## (001)-oriented polar orthorhombic Hf0.5Zr0.5O2 (space group Pca2_1) between short-circuited (110)-oriented tungsten electrodes, 8 cation planes thick, ordered alloy, bcc W strained to fit the film, single domain, polarization counted from cubic fluorite, with Sn in place of all the outermost cations at its top interface, polarized toward the top interface, at the interface that the polarization points away from
r²SCAN+rVV10 results
remark: not checked against measurements; an interface reacted
areal density of contacts from the film's O to the electrode's W: 18.9 per nm²
shortest length of contacts from the film's O to the electrode's W: 2.06 Å
mean length of contacts from the film's O to the electrode's W: 2.17 Å
areal density of contacts from the film's Zr to the electrode's W: 13.9 per nm²
shortest length of contacts from the film's Zr to the electrode's W: 2.95 Å
mean length of contacts from the film's Zr to the electrode's W: 3.44 Å